Computed values

Crystal & Space group & Method & Result \\
\hline
Cs4Au6S5 & P31m & r2SCAN+rVV10 & energy offset between the first and second valence bands 0.00 eV \\
La$_2$Nb$_3$Si$_4$ & P2$_1$/c & r²SCAN & La 5d PDOS at E$_F$ (states/eV/La atom) 0.48; La 4f PDOS at E$_F$ (states/eV/La atom) 0.070; Nb 4d PDOS at E$_F$ (states/eV/Nb atom) 0.95; Si 3p PDOS at E$_F$ (states/eV/Si atom) 0.13 \\
LaBiCu2O2Te2 & P4mm & HSE & calculated energy gap 0.66 eV \\
HfVRh$_4$Zn$_2$ & P4/mmm & r²SCAN & EFG V$_{zz}$ (Hf) 0.51 ×10²¹ V/m²; EFG asymmetry (Hf) 0.00; magnitude of the Hf quadrupole coupling constant 41.6 MHz; frequency of the uppermost Hf NQR line 8.91 MHz; EFG V$_{zz}$ (V) 0.41 ×10²¹ V/m²; EFG asymmetry (V) 0.00 \\
MgNb$_2$O$_4$ & Pbcm & r²SCAN & number of 4d electrons per niobium atom in filled states 3.3; niobium 4d band centre (filled states only, valence band top at zero) -3.85 eV; number of 2p electrons per oxygen atom in filled states 5.0; oxygen 2p band centre (filled states only, valence band top at zero) -5.68 eV \\
IrAg2Cl8 & C2/m & r2SCAN+rVV10 & average volume per atom 26.1 A^3/atom \\
K$_2$BaHg$_2$Se$_4$ & C2/m & r2SCAN+rVV10 & number of 4p electrons per selenium atom in filled states 5.1; selenium 4p band centre (filled states only, valence band top at zero) -1.53 eV \\
TmNa3Cl6 & R-3 & r2SCAN+rVV10 shifted to the HSE06 gap & long-wavelength refractive index 1.64; electronic dielectric constant 2.70; refractive index at a wavelength of 589 nm 1.67; double refraction at long wavelengths 0.011; birefringence (λ = 589 nm) 0.012; Abbe number 43 \\